Simulation summary

MoTaS2Se2 (space group P-6m2) / r²SCAN+D3(BJ) / average volume per atom: 19.9 Å³/atom